First-principles data

cubic Fe4 Hf1 In1 [F-43m, cubic]; r²SCAN; density of states at the Fermi energy including spin-orbit interaction: 1.00 per eV per atom